Relaxed structures from a DFT study of Ga on Si's site near the interface of Si3N4 on the polar faces of GaN

They can include metastable forms and reference structures, such as a clean host or a free molecule. Learned potentials proposed many of the starting structures, and made any amorphous part.

A periodic cell (Ga76H21N146Si49, charge -1), relaxed in HSE06:
292
Lattice="11.4786 0 0 -0.4415 11.4701 0 -0.2932 -0.2245 23.9293" pbc="T T T"
H 7.207 10.341 0.035
N 10.164 1.242 0.467
N 0.001 6.621 0.55
N 9.154 4.411 0.678
N 6.99 1.982 0.837
N 6.122 5.011 0.75
N 2.163 8.865 0.839
N 10.537 9.643 0.788
N 4.319 11.115 0.832
N 1.688 0.441 0.879
N 3.823 2.732 0.862
N 0.74 3.571 0.853
N 3.041 5.784 0.888
N 8.296 7.373 0.929
N 5.256 8.096 0.891
N 7.413 10.421 1.02
Ga 8.739 2.51 1.25
Ga 1.762 7.037 1.35
Ga 10.124 7.849 1.346
Ga 9.229 10.981 1.31
Ga 0.398 1.685 1.371
Ga 5.683 3.198 1.395
Ga 10.922 4.879 1.413
Ga 7.833 5.579 1.448
Ga 4.742 6.278 1.402
Ga 0.838 10.188 1.39
Ga 6.535 0.29 1.474
Ga 3.377 0.917 1.468
Ga 2.562 4.094 1.47
Ga 3.913 9.353 1.496
Ga 6.992 8.631 1.55
N 0.356 1.746 3.349
N 8.8 2.512 3.275
N 10.96 4.837 3.337
N 1.686 7.097 3.346
N 10.105 7.853 3.311
N 9.223 10.942 3.298
N 6.54 0.206 3.423
N 3.477 0.956 3.419
N 5.653 3.273 3.366
N 2.564 4.009 3.413
N 7.873 5.558 3.373
N 4.814 6.326 3.378
N 3.91 9.37 3.417
N 0.816 10.127 3.366
N 7.002 8.621 3.459
Ga 1.684 0.455 3.983
Ga 10.091 1.241 3.99
Ga 7.014 2.01 3.952
Ga 3.903 2.745 4.024
Ga 0.798 3.516 3.994
Ga 9.207 4.274 3.977
Ga 6.102 5.039 4.01
Ga 3.022 5.815 3.967
Ga -0.055 6.605 4.008
Ga 8.351 7.341 4.006
Ga 2.122 8.864 4.015
Ga 10.531 9.651 3.971
Ga 7.462 10.433 4.005
Ga 5.231 8.09 4.05
Ga 4.348 11.164 4.056
N 7.016 1.992 5.928
N 0.814 3.511 5.95
N 9.22 4.277 5.929
N 3.029 5.806 5.936
N 8.351 7.345 5.949
N 10.536 9.648 5.931
N 1.696 0.457 5.957
N 10.099 1.223 5.955
N 3.911 2.746 5.975
N 6.124 5.035 5.953
N -0.06 6.582 5.956
N 5.237 8.097 5.985
N 2.139 8.874 5.964
N 7.466 10.415 5.956
N 4.353 11.161 5.998
Ga 6.572 0.211 6.589
Ga 3.455 0.967 6.611
Ga 0.388 1.731 6.614
Ga 8.772 2.495 6.579
Ga 5.683 3.247 6.584
Ga 2.583 4.025 6.587
Ga 10.985 4.788 6.581
Ga 7.892 5.555 6.556
Ga 4.792 6.299 6.584
Ga 1.72 7.084 6.581
Ga 10.111 7.878 6.591
Ga 7.016 8.626 6.566
Ga 3.904 9.372 6.601
Ga 0.817 10.15 6.609
Ga 9.226 10.91 6.607
N 8.777 2.495 8.531
N 5.684 3.236 8.535
N 2.59 4.012 8.545
N 11.004 4.782 8.53
N 7.896 5.562 8.492
N 4.805 6.282 8.528
N 1.731 7.081 8.522
N 10.124 7.901 8.539
N 7.02 8.625 8.507
N 3.911 9.354 8.537
N 6.57 0.193 8.551
N 3.463 0.962 8.564
N 0.406 1.721 8.584
N 0.832 10.14 8.576
N 9.234 10.902 8.566
Ga 9.22 4.299 9.124
Ga 6.146 5.016 9.149
Ga -0.043 6.591 9.118
Ga 8.352 7.349 9.115
Ga 5.258 8.076 9.114
Ga 10.105 1.222 9.183
Ga 7.012 1.978 9.177
Ga 3.913 2.745 9.202
Ga 0.846 3.507 9.228
Ga 3.032 5.793 9.179
Ga 2.152 8.854 9.202
Ga 7.462 10.393 9.184
Ga 4.34 11.14 9.161
Ga 1.725 0.431 9.267
Ga 10.567 9.672 9.281
N 9.219 4.335 11.047
N -0.051 6.615 11.031
N 8.371 7.365 11.026
N 5.285 8.036 11.037
N 10.089 1.23 11.118
N 7.021 1.963 11.143
N 6.167 4.98 11.099
N 3.031 5.788 11.119
N 4.312 11.091 11.092
N 1.742 0.404 11.237
N 3.92 2.747 11.153
N 0.842 3.511 11.222
N 2.178 8.817 11.152
N 7.456 10.389 11.153
N 10.587 9.728 11.313
Ga 6.504 0.159 11.704
Ga 8.807 2.555 11.687
Ga 10.98 4.855 11.654
Ga 7.896 5.618 11.725
Ga 4.823 6.257 11.685
Ga 10.116 7.882 11.728
Ga 7.027 8.574 11.697
Ga 3.975 9.275 11.701
Ga 0.38 1.686 11.83
Ga 5.689 3.213 11.753
Ga 1.684 7.03 11.761
Ga 3.508 0.949 11.852
Ga 2.618 4.037 11.895
Ga 9.161 10.989 11.86
Ga 0.975 10.083 12.014
H 3.694 1.09 13.422
H 0.261 1.443 13.37
N 6.16 0.061 13.542
N 9.034 2.93 13.529
N 10.83 5.182 13.591
N 8.12 5.755 13.643
N 5.03 6.103 13.575
N 10.026 7.794 13.617
N 7.027 8.256 13.577
N 4.142 8.696 13.643
N 1.407 7.09 13.669
N 2.945 4.232 13.772
N 9.097 -0.012 13.911
N 5.603 3.145 13.87
H 0.01 4.506 14.006
H 4.297 9.629 14.047
N 1.664 9.754 13.954
H 6.563 3.44 14.083
Si 9.198 4.551 14.078
Si 8.437 7.409 14.163
Si 5.538 7.607 14.205
Si 4.543 4.639 14.301
Si -0.194 6.821 14.27
Si 2.49 8.236 14.349
H 0.447 2.558 14.445
H 9.381 10.949 14.465
Si 5.711 1.385 14.603
Si 7.028 11.205 14.589
Si 8.93 1.705 14.703
N 0.553 3.317 15.116
Si 2.152 3.865 15.25
N 7.35 1.401 15.268
Si 1.025 10.493 15.303
N 1.643 0.717 15.561
N 9.229 4.256 15.734
N 10.773 10.584 15.673
N 3.117 7.594 15.836
N 4.752 0.561 15.898
N 10.174 1.76 15.916
N 3.338 2.809 15.935
N 5.783 7.699 15.913
N 8.519 7.894 15.854
N 6.687 10.228 15.906
N 4.593 4.95 16.003
N -0.394 6.782 16.021
Si 10.646 3.398 16.17
Si -0.008 0.727 16.281
Si 3.109 1.211 16.321
N 1.834 5.194 16.335
H 9.054 5.024 16.369
Si 3.284 6.013 16.532
Si 7.106 8.642 16.456
Si 9.82 7.59 16.926
Si 4.444 8.019 16.902
N 1.35 9.776 16.863
Si 5.378 10.937 16.871
H 6.303 2.216 17.1
Si 4.407 3.558 17.056
Si 0.446 5.726 17.181
Si -0.267 10.105 17.298
N 4.358 9.636 17.384
N 11.05 4.187 17.606
N 5.574 2.487 17.76
H 6.775 6.092 17.828
N -0.028 0.262 18.011
N 2.647 1.327 17.975
N 3.947 6.688 17.997
N 10.317 8.905 17.989
N 9.371 6.421 18.09
Ga 2.643 9.485 18.108
N 6.855 0.193 18.167
H 1.891 0.702 18.244
N 7.127 8.841 18.158
N 3.409 4.082 18.346
H 8.74 2.06 18.64
N 0.585 6.731 18.612
Si 7.874 6.035 18.807
Si 7.408 10.42 18.887
Si 2.66 2.698 19.009
Si 9.991 3.883 19.015
Si 5.86 1.29 19.143
N 9.655 2.186 19.062
N 8.283 4.424 19.29
Si 3.923 5.472 19.299
Si 10.42 0.689 19.402
Si 10.539 6.507 19.379
N 9.031 10.71 19.476
Si 6.404 8.228 19.733
N 1.99 8.825 19.7
Si 10.114 9.307 19.701
N 4.925 -0.06 19.941
N 1.233 2.958 19.97
Si 1.594 7.196 20.032
N 5.366 4.739 20.098
N 10.843 4.945 20.066
N 3.751 2.26 20.224
N 2.426 5.682 20.241
N 7.414 6.912 20.24
N 4.807 8.228 20.18
N 9.864 7.759 20.327
N 6.73 9.868 20.334
N 6.41 2.389 20.408
Si 7.05 4.005 20.382
N 2.09 0.274 20.587
Si 1.016 4.586 20.595
Si 4.911 3.241 20.842
Si 4.807 9.805 20.821
N -0.133 9.873 20.84
Si 3.728 0.673 20.865
Si 1.628 10.036 20.864
Si 1.111 1.581 21.093
N 10.968 0.961 21.154
H -0.516 10.716 21.271
Si 8.63 7.385 21.459
H 0.135 8.171 21.541
N 0.654 7.293 21.603
N 3.124 9.971 21.837
Si 7.281 10.123 21.93
N 7.32 4.294 22.134
N 8.384 0.299 22.189
N 0.695 4.795 22.315
N 9.484 6.02 22.368
N 8.184 8.745 22.355
N 5.564 10.231 22.431
H 7.567 0.841 22.484
N 4.092 0.971 22.521
Si 9.796 1.269 22.509
N 10.081 3.028 22.547
N 4.52 3.628 22.461
H 5.456 6.129 22.507
N 1.653 2.302 22.571
Si -0.232 6.2 22.652
Si 8.922 4.392 22.819
Si 5.769 4.748 22.921
Si 4.085 10.868 23.014
Si 3.405 2.417 23.068
Si 0.341 3.337 23.061
H 1.944 8.653 23.749
H 10.175 9.398 23.697
H 7.962 7.321 23.849
H 4.996 7.929 23.801

A periodic cell (Ga76H21N146Si49, charge +2, net moment 1 μB), relaxed in HSE06:
292
Lattice="11.4786 0 0 -0.4415 11.4701 0 -0.2932 -0.2245 23.9293" pbc="T T T"
H 7.248 10.386 0.079
N 10.242 1.254 0.439
N 9.236 4.42 0.716
N 0.049 6.582 0.703
N 7.059 1.973 0.806
N 6.156 4.976 0.761
N 10.605 9.633 0.826
N 1.765 0.436 0.892
N 3.898 2.694 0.855
N 0.821 3.58 0.861
N 3.093 5.797 0.864
N 8.347 7.366 0.926
N 5.314 8.092 0.945
N 2.23 8.877 0.95
N 4.447 11.151 0.952
N 7.511 10.424 1.056
Ga 8.802 2.502 1.273
Ga 9.316 10.986 1.341
Ga 0.474 1.684 1.379
Ga 4.779 6.281 1.45
Ga 10.165 7.86 1.422
Ga 0.892 10.194 1.444
Ga 3.433 0.9 1.544
Ga 5.745 3.15 1.451
Ga 2.64 4.097 1.48
Ga 10.995 4.845 1.502
Ga 7.883 5.573 1.476
Ga 1.836 7.048 1.453
Ga 6.657 0.304 1.572
Ga 7.055 8.64 1.581
Ga 3.979 9.362 1.578
N 0.384 1.753 3.346
N 8.825 2.517 3.279
N 9.259 10.953 3.316
N 5.685 3.266 3.385
N 2.601 4.013 3.411
N 10.988 4.827 3.393
N 7.894 5.557 3.383
N 4.837 6.324 3.4
N 1.718 7.095 3.401
N 10.121 7.856 3.355
N 0.838 10.135 3.405
N 6.588 0.22 3.482
N 3.505 0.961 3.464
N 7.032 8.624 3.478
N 3.946 9.379 3.478
Ga 1.701 0.463 4.014
Ga 10.119 1.25 4.006
Ga 7.05 2.019 4.011
Ga 0.833 3.512 4.019
Ga 9.225 4.274 4.009
Ga 6.123 5.038 4.036
Ga 3.049 5.81 4.014
Ga -0.037 6.607 4.045
Ga 8.364 7.34 4.041
Ga 10.552 9.661 4.005
Ga 7.501 10.432 4.041
Ga 3.927 2.751 4.054
Ga 5.262 8.09 4.084
Ga 2.148 8.877 4.053
Ga 4.384 11.173 4.097
N 9.203 4.283 5.947
N 10.516 9.656 5.949
N 1.683 0.473 5.97
N 10.085 1.236 5.959
N 7.008 2.004 5.96
N 3.905 2.761 5.988
N 0.808 3.522 5.959
N 6.112 5.04 5.967
N 3.02 5.81 5.959
N -0.08 6.59 5.975
N 8.331 7.346 5.968
N 5.23 8.1 6.006
N 2.127 8.884 5.987
N 7.455 10.419 5.979
N 4.35 11.173 6.022
Ga 6.564 0.219 6.612
Ga 3.446 0.979 6.611
Ga 0.368 1.746 6.616
Ga 8.761 2.503 6.603
Ga 5.671 3.256 6.606
Ga 2.571 4.03 6.603
Ga 10.969 4.794 6.591
Ga 7.874 5.561 6.577
Ga 4.781 6.306 6.6
Ga 1.699 7.089 6.583
Ga 10.085 7.886 6.6
Ga 7.002 8.633 6.588
Ga 3.896 9.382 6.606
Ga 0.796 10.164 6.607
Ga 9.208 10.926 6.617
N 8.728 2.503 8.547
N 5.643 3.246 8.549
N 10.949 4.793 8.538
N 7.843 5.573 8.509
N 4.757 6.297 8.538
N 1.668 7.084 8.513
N 10.053 7.91 8.54
N 6.967 8.639 8.524
N 3.868 9.372 8.537
N 6.525 0.206 8.568
N 3.425 0.981 8.551
N 0.347 1.747 8.573
N 2.545 4.023 8.551
N 0.771 10.164 8.562
N 9.172 10.924 8.569
Ga 9.163 4.304 9.123
Ga -0.113 6.608 9.103
Ga 8.285 7.361 9.127
Ga 5.204 8.092 9.111
Ga 2.093 8.866 9.137
Ga 1.676 0.47 9.21
Ga 10.056 1.235 9.182
Ga 6.964 1.986 9.189
Ga 3.869 2.757 9.193
Ga 0.795 3.524 9.217
Ga 6.09 5.027 9.15
Ga 2.976 5.809 9.159
Ga 10.496 9.681 9.238
Ga 7.406 10.405 9.191
Ga 4.291 11.161 9.153
N 9.125 4.333 11.05
N -0.174 6.641 11.018
N 8.248 7.378 11.049
N 5.185 8.063 11.041
N 10.018 1.24 11.125
N 3.852 2.764 11.142
N 6.071 4.998 11.101
N 2.939 5.82 11.098
N 2.068 8.838 11.07
N 4.232 11.116 11.091
N 1.667 0.472 11.157
N 6.945 1.967 11.163
N 0.77 3.54 11.215
N 7.365 10.396 11.17
N 10.468 9.736 11.255
Ga 10.89 4.866 11.605
Ga 3.845 9.301 11.619
Ga 6.42 0.166 11.718
Ga 8.729 2.552 11.686
Ga 5.613 3.228 11.737
Ga 7.799 5.614 11.704
Ga 4.727 6.28 11.653
Ga 1.575 7.061 11.681
Ga 9.986 7.912 11.713
Ga 6.911 8.594 11.714
Ga 3.423 0.973 11.823
Ga 0.313 1.716 11.8
Ga 2.557 4.063 11.845
Ga 0.835 10.156 11.796
Ga 9.073 10.996 11.82
H 0.225 1.453 13.348
H 3.643 1.129 13.405
N 8.963 2.904 13.543
N 10.701 5.203 13.535
N 6.075 0.058 13.571
N 7.967 5.714 13.642
N 4.911 6.167 13.554
N 1.22 7.205 13.588
N 9.8 7.821 13.626
N 6.825 8.292 13.635
N 3.891 8.737 13.602
N 1.44 9.977 13.633
N 2.926 4.277 13.713
N 5.559 3.185 13.876
H -0.087 4.56 13.948
N 8.974 -0.034 13.962
H 4.087 9.674 13.982
H 6.528 3.471 14.057
Si 9.091 4.539 14.053
Si -0.371 6.851 14.157
Si 8.211 7.367 14.157
Si 5.281 7.689 14.168
Si 2.157 8.496 14.154
Si 4.499 4.71 14.286
H 0.418 2.618 14.352
H 9.276 10.917 14.472
Si 5.635 1.414 14.574
Si 8.853 1.672 14.707
Si 6.909 11.185 14.655
N 0.528 3.365 15.045
Si 0.866 10.647 15.019
Si 2.147 3.891 15.151
N 7.267 1.397 15.314
N 1.534 0.776 15.557
N 10.698 10.61 15.588
N 9.182 4.239 15.717
N 3.369 2.807 15.805
N 4.668 0.603 15.9
N 10.117 1.751 15.944
N 10.947 6.732 15.898
N 8.193 7.732 15.908
N 5.238 7.883 15.896
N 2.299 8.559 15.889
N 4.661 4.98 16.022
N 6.513 10.246 16.026
Si 10.619 3.385 16.092
Si 3.031 1.238 16.243
N 1.93 5.25 16.231
Si -0.092 0.687 16.321
H 9.021 5.002 16.353
N 1.377 9.589 16.361
Si 6.759 8.581 16.463
H 6.599 2.331 16.833
Si 9.662 7.503 16.799
Si 3.801 8.328 16.761
Si 4.572 3.482 16.854
Si 0.447 5.682 16.924
Si 5.159 10.982 16.927
Si 3.381 5.461 17.104
Si -0.195 9.925 17.076
N 5.914 2.691 17.516
N 11.095 4.172 17.514
N 4.068 9.795 17.563
N 10.236 8.835 17.776
N 2.619 1.373 17.897
N 3.485 6.988 17.894
N 0.019 0.066 17.978
H 6.878 6.009 17.985
H 9.269 2.068 18.101
N 9.487 6.391 18.091
H 1.869 0.766 18.219
N 3.588 4.065 18.165
N 6.891 8.802 18.187
N 6.516 0.194 18.341
N 0.751 6.612 18.338
Si 5.983 1.723 18.932
N 9.849 2.149 18.937
Si 2.876 2.705 18.928
Si 8.067 5.949 18.859
Si 7.149 10.412 18.934
Si 10.211 3.846 19.012
Si 2.226 7.034 19.075
Ga 2.95 9.926 19.065
Si 10.784 6.439 19.224
N 8.832 10.722 19.311
Si 10.453 0.615 19.39
N 8.522 4.41 19.432
Si 9.971 9.382 19.397
N 4.301 1.978 19.822
Si 6.59 8.086 19.756
N 1.909 8.53 19.79
N -0.348 4.949 20.01
N 1.657 3.091 20.082
N 7.769 6.949 20.243
N 6.651 2.459 20.347
N 5.551 4.768 20.274
N 2.701 5.835 20.307
N 10.346 7.774 20.278
N 4.137 10.617 20.296
H 0.415 10.773 20.323
N 2.148 0.374 20.44
N 6.668 9.675 20.432
N -0.253 9.987 20.375
Si 7.297 4.023 20.528
Si 4.436 6.07 20.458
N 5.036 7.692 20.459
Si 1.281 4.686 20.681
Si 3.747 0.489 20.822
Si 5.098 3.154 20.804
Si 0.493 8.545 20.785
N 11.035 1.049 21.062
Si 1.222 1.609 21.053
Si 4.899 9.414 21.262
Si 8.963 7.404 21.466
Si 7.497 10.121 21.931
N 8.513 0.31 22.121
N 7.432 4.322 22.236
N 0.696 7.625 22.194
N 8.53 8.816 22.228
N 4.584 3.45 22.389
N 0.849 4.894 22.369
N 9.658 6.036 22.382
N 4.119 0.791 22.469
H 7.711 0.794 22.537
Si 9.931 1.285 22.49
N 10.207 3.077 22.538
H 5.304 5.958 22.512
H 1.681 7.589 22.454
N 3.581 9.339 22.474
N 1.72 2.286 22.581
N 5.835 10.177 22.599
Si 9.058 4.402 22.901
Si -0.137 6.248 22.881
Si 5.81 4.61 22.978
Si 3.444 2.266 23.092
Si 0.458 3.382 23.078
Si 4.307 10.804 23.183
H 10.264 9.383 23.736
H 8.03 7.269 23.846
H 4.996 7.943 23.861
H 2.071 8.743 23.873

A periodic cell (Ga75H21N146Si50), relaxed in r2SCAN:
292
Lattice="11.4786 0 0 -0.4415 11.4701 0 -0.2932 -0.2245 23.9293" pbc="T T T"
H 7.182 10.379 0.038
N 10.202 1.268 0.434
N 9.199 4.438 0.705
N 6.119 5.007 0.707
N 0.019 6.589 0.712
N 7.027 2.001 0.782
N 3.872 2.692 0.829
N 3.059 5.8 0.848
N 10.568 9.646 0.81
N 1.728 0.447 0.887
N 0.78 3.587 0.873
N 8.315 7.385 0.912
N 5.28 8.099 0.938
N 2.187 8.881 0.966
N 7.453 10.44 1.015
N 4.4 11.157 0.96
Ga 8.774 2.515 1.255
Ga 9.267 10.996 1.302
Ga 0.433 1.688 1.372
Ga 5.704 3.161 1.429
Ga 4.742 6.3 1.424
Ga 1.805 7.057 1.446
Ga 10.135 7.872 1.405
Ga 0.859 10.199 1.427
Ga 6.602 0.323 1.527
Ga 3.401 0.902 1.536
Ga 2.611 4.094 1.457
Ga 10.957 4.859 1.502
Ga 7.849 5.595 1.45
Ga 7.015 8.655 1.556
Ga 3.94 9.366 1.572
N 0.357 1.76 3.344
N 8.799 2.528 3.267
N 10.098 7.865 3.342
N 9.227 10.961 3.289
N 5.661 3.28 3.364
N 2.579 4.018 3.396
N 10.961 4.836 3.394
N 7.867 5.568 3.363
N 4.816 6.331 3.382
N 1.696 7.098 3.399
N 0.81 10.144 3.397
N 6.563 0.234 3.452
N 3.479 0.97 3.459
N 7.009 8.636 3.459
N 3.924 9.386 3.482
Ga 1.675 0.469 4.008
Ga 10.09 1.255 3.993
Ga 7.027 2.028 3.994
Ga 3.905 2.76 4.044
Ga 0.81 3.519 4.01
Ga 9.197 4.282 4
Ga 6.101 5.049 4.024
Ga 3.029 5.814 4.002
Ga -0.061 6.617 4.038
Ga 8.34 7.352 4.026
Ga 2.123 8.886 4.043
Ga 10.523 9.673 3.99
Ga 7.473 10.445 4.021
Ga 5.242 8.098 4.072
Ga 4.365 11.182 4.082
N 10.067 1.242 5.947
N 6.995 2.011 5.946
N 9.187 4.289 5.939
N 3.011 5.813 5.948
N 10.497 9.665 5.936
N 1.667 0.48 5.963
N 3.895 2.768 5.977
N 0.795 3.529 5.95
N 6.103 5.044 5.955
N -0.095 6.597 5.969
N 8.319 7.352 5.955
N 5.222 8.103 5.995
N 2.112 8.89 5.979
N 7.44 10.428 5.961
N 4.34 11.181 6.009
Ga 6.554 0.226 6.61
Ga 3.434 0.984 6.602
Ga 0.349 1.752 6.614
Ga 8.747 2.508 6.606
Ga 5.662 3.262 6.606
Ga 2.559 4.033 6.6
Ga 10.954 4.799 6.588
Ga 7.864 5.568 6.577
Ga 4.773 6.31 6.595
Ga 1.689 7.093 6.574
Ga 10.072 7.896 6.6
Ga 6.995 8.643 6.584
Ga 3.887 9.389 6.594
Ga 0.778 10.168 6.603
Ga 9.191 10.933 6.618
N 3.422 0.985 8.536
N 8.725 2.508 8.549
N 5.644 3.25 8.547
N 2.542 4.022 8.543
N 10.945 4.796 8.531
N 7.845 5.578 8.507
N 4.762 6.294 8.529
N 1.669 7.082 8.5
N 10.054 7.919 8.537
N 6.976 8.646 8.515
N 3.873 9.375 8.521
N 6.525 0.212 8.56
N 0.335 1.752 8.564
N 0.762 10.163 8.551
N 9.165 10.931 8.561
Ga 9.162 4.308 9.141
Ga -0.113 6.612 9.102
Ga 8.29 7.365 9.137
Ga 5.214 8.094 9.102
Ga 2.095 8.868 9.124
Ga 1.669 0.472 9.199
Ga 10.049 1.233 9.212
Ga 6.965 1.987 9.208
Ga 3.869 2.757 9.197
Ga 0.791 3.525 9.221
Ga 6.097 5.028 9.164
Ga 2.98 5.808 9.155
Ga 7.407 10.413 9.217
Ga 4.292 11.168 9.15
Ga 10.483 9.698 9.264
N -0.158 6.639 11.012
N 5.213 8.057 11.022
N 2.091 8.833 11.044
N 1.662 0.469 11.126
N 10.019 1.24 11.141
N 3.859 2.76 11.137
N 9.136 4.341 11.062
N 6.092 4.996 11.113
N 2.958 5.811 11.087
N 8.273 7.378 11.055
N 4.234 11.128 11.077
N 6.953 1.967 11.174
N 0.777 3.539 11.21
N 7.364 10.402 11.174
N 10.458 9.756 11.263
Ga 10.903 4.868 11.628
Ga 3.874 9.307 11.596
Ga 8.74 2.555 11.724
Ga 7.819 5.624 11.745
Ga 4.743 6.283 11.654
Ga 1.597 7.057 11.668
Ga 10.017 7.927 11.719
Ga 6.936 8.602 11.72
Ga 6.42 0.168 11.757
Ga 3.405 0.964 11.83
Ga 0.315 1.706 11.806
Ga 5.619 3.22 11.758
Ga 2.564 4.055 11.848
Ga 0.84 10.151 11.784
Ga 9.045 11.024 11.983
H 0.288 1.45 13.344
H 3.51 1.118 13.393
N 5.968 0.024 13.589
N 8.98 2.924 13.57
N 10.752 5.203 13.558
N 4.934 6.168 13.551
N 1.302 7.185 13.571
N 9.893 7.838 13.631
N 6.889 8.291 13.638
N 3.983 8.746 13.55
N 1.483 9.953 13.578
N 2.929 4.272 13.708
N 8.03 5.753 13.681
N 8.853 0.027 13.824
N 5.553 3.174 13.863
H 4.176 9.691 13.928
H -0.047 4.537 13.963
H 6.528 3.434 14.061
Si 9.128 4.547 14.099
Si 2.258 8.496 14.087
Si -0.282 6.852 14.175
Si 8.305 7.414 14.191
Si 5.344 7.686 14.169
Si 4.51 4.705 14.273
H 0.429 2.545 14.383
Si 5.62 1.376 14.618
Si 6.902 11.18 14.601
Si 8.855 1.596 14.655
Si 0.781 10.494 14.978
N 0.539 3.303 15.067
Si 2.152 3.848 15.147
H 9.793 10.154 15.052
N 7.248 1.394 15.308
N 10.617 10.636 15.359
N 1.513 0.593 15.622
N 3.361 2.735 15.774
N 9.228 4.262 15.761
N 2.483 8.589 15.783
N 4.641 0.544 15.95
N -0.436 6.753 15.913
N 5.317 7.857 15.901
N 8.351 7.878 15.924
N 10.092 1.704 15.961
N 4.671 4.931 16.001
N 6.494 10.246 16.006
Si 10.628 3.328 16.127
N 1.954 5.211 16.228
N 1.294 9.361 16.199
Si -0.16 0.549 16.312
Si 2.99 1.171 16.261
H 9.16 5.072 16.36
Si 6.832 8.61 16.465
H 6.611 2.302 16.797
Si 4.565 3.429 16.83
Si 9.875 7.687 16.831
Si 3.867 8.282 16.767
Si 0.492 5.668 16.949
Si 5.138 10.926 16.966
Si 3.411 5.429 17.094
N 5.929 2.675 17.489
N -0.36 4.173 17.529
N 4.024 9.726 17.666
Si 0.621 9.964 17.716
N 10.624 8.946 17.832
N 2.594 1.401 17.905
H 6.95 6.073 17.909
N 3.523 6.947 17.879
N 0.131 0.161 18.002
H 9.202 2.121 18.143
N 9.557 6.544 18.1
H 1.768 0.872 18.201
N 3.606 4.037 18.151
N 6.909 8.812 18.176
N 6.538 0.175 18.331
N 0.836 6.577 18.383
Si 8.113 6.059 18.816
Si 6.013 1.705 18.901
Si 2.881 2.704 18.938
Si 7.23 10.426 18.909
N 9.82 2.192 18.956
Si 10.215 3.888 19.017
Si 2.759 9.896 18.961
Si 2.329 6.965 19.123
N 8.925 10.754 19.242
Si 10.835 6.496 19.254
Si 10.486 0.665 19.355
N 8.533 4.494 19.389
Si 10.087 9.432 19.395
N 4.319 1.933 19.809
Si 6.561 8.173 19.79
N 2.07 8.455 19.868
N -0.346 4.983 20.033
N 1.659 3.117 20.093
N 7.753 7.001 20.232
N 3.893 10.471 20.166
N 6.696 2.47 20.301
N 5.57 4.749 20.256
N 10.386 7.819 20.325
N 2.76 5.787 20.38
N 6.774 9.742 20.37
N -0.121 10.006 20.392
H 0.54 10.833 20.4
N 2.09 0.444 20.462
Si 7.285 4.074 20.458
N 5.015 7.701 20.524
Si 1.293 4.703 20.704
Si 4.491 6.046 20.677
Si 3.692 0.429 20.789
Si 5.127 3.116 20.766
Si 0.603 8.556 20.837
N 11.001 1.073 21.061
Si 1.183 1.66 21.067
Si 4.503 9.274 21.348
Si 8.94 7.46 21.469
Si 7.372 10.124 21.915
N 8.443 0.321 22.127
N 7.403 4.362 22.203
N 0.713 7.63 22.247
N 8.453 8.832 22.281
N 4.084 0.743 22.44
N 4.59 3.397 22.356
N 0.827 4.901 22.392
H 5.052 5.89 22.397
N 9.638 6.065 22.385
H 7.643 0.831 22.516
Si 9.871 1.294 22.457
N 10.167 3.095 22.536
N 5.686 10.121 22.495
N 1.686 2.305 22.602
H 1.682 7.642 22.574
N 3.329 9.308 22.582
Si 9.032 4.435 22.883
Si 5.788 4.55 22.939
Si -0.155 6.263 22.884
Si 3.423 2.219 23.06
Si 0.423 3.394 23.088
Si 4.159 10.688 23.181
H 10.222 9.389 23.716
H 8.001 7.315 23.83
H 4.9 8.013 23.857
H 2.103 8.787 23.888
